Computed values

## cubic ordered Sn0.125Si0.375Ge0.5 (No. 215)
GFN1-xTB (tight binding) results
volume: 24.1 Å³/atom